Calculations on the C<sub>Si</sub>–C<sub>Si</sub> center in β-silicon nitride (M<sub>tot</sub> = 0 μ_B at q = 0, M<sub>tot</sub> = 1 μ_B at q = -1, metastable state at q = -1) with HISS + one-dimensional multiphonon theory with HSE06 coupling (remark: one charge is never the lowest (negative U); the pair isn't bound at some charges; such values missed their lab check badly, and real capture can be far faster) yield a σ<sub>n</sub> (direct multiphonon, 300 K, q = 0) of 6.5e-21 cm².
Calculations on the As<sub>Si</sub>–H<sub>i</sub> center in 4H-silicon carbide (hexagonal Si site, spin moment 0 μB in charge state +2 and 1 μB in charge state +1, metastable in charge state +1) with HISS + one-dimensional multiphonon theory with HSE06 coupling (remark: one charge is never the lowest (negative U); the pair isn't bound at some charges; one vibration describes it poorly; such values missed their lab check badly, and real capture can be far faster) yield a direct multiphonon hole capture cross-section at 300 K, charge state +1 of 2.6e-18 cm².
With HISS + one-dimensional multiphonon theory with HSE06 coupling, we obtain for Si on Hf's site next to W on Hf's site in monoclinic HfO2 (P21/c) (net spin 1 μB at charge -1 and 2 μB at charge -2, in a metastable form at charge -1) (remark: may be a broken-symmetry spin state; a lower electronic state was found; other routes probably dominate; such values missed their lab check badly, and real capture can be far faster) a σ<sub>n</sub> (direct multiphonon, 300 K, q = -1) of 5.4e-19 cm².